First-principles data

According to LAK on r2SCAN geometries, an O atom (bonded to 2 In, 1 Ga and 1 Zn; 2.86 Å from the defect) at an O vacancy holding one H (charge +1; as H on metal; the missing O was bonded to 1 In, 1 Ga and 1 Zn; nearest metals Zn at 1.9 Å, In at 2.1 Å, Ga at 2.7 Å, Zn at 3.4 Å and Zn at 3.4 Å) in reduced-density amorphous InGaZnO4 (ρ = 5.53 g cm⁻³) (remark: such values missed their lab check; a learned potential made the glass; includes a lasting rearrangement of the glass) has an electric quadrupole coupling constant C_Q of the O-17 nucleus of -2.35 MHz.